The reaction Ge-O-H* + GaMe3 → Ge-O-GaMe2* + CH4 (next cycle's ligand exchange; following O-H* + GeCl4 → O-GeCl3* + HCl and then O-GeCl3* + H2O → O-GeCl2(OH)* + HCl and then O-GeCl2(OH)* + H2O → O-GeCl(OH)2* + HCl and then O-GeCl(OH)2* + H2O → O-Ge(OH)3* + HCl; the grafted Ge is bonded to one O of the surface) on α-cristobalite SiO2(101) slab with 4.9 single Si–OH groups per square nanometer of surface (1.63 nm² surface cell) was studied in HSE06-D3(BJ)//r²SCAN+rVV10, where its computed gap of the thin slab with its surface states (before the step) equals 7.56 eV, its highest occupied level of the slab (before the step, relative to vacuum) equals -9.00 eV, its lowest unoccupied level of the slab (before the step, relative to vacuum) equals -1.44 eV, its computed gap of the thin slab with its surface states (at the transition state) equals 5.89 eV, its computed gap of the thin slab with its surface states (after the step, with any gaseous product gone) equals 6.29 eV and its highest occupied level of the slab (after the step, with any gaseous product gone, relative to vacuum) equals -7.70 eV.